## Ba2BiBr (R-3m)
PBEsol results
c13: 16.44 GPa
c33: 22.61 GPa
c44: 16.90 GPa
polycrystalline Poisson's ratio ν (Hill average): 0.261
longitudinal acoustic velocity (polycrystalline average): 2.603 km s⁻¹
aggregate shear-wave velocity VS: 1.481 km s⁻¹